First-principles data

We ran r²SCAN on LaNiAuAl5 in Imm2 and found that its ΔE_f is -0.60 eV atom⁻¹.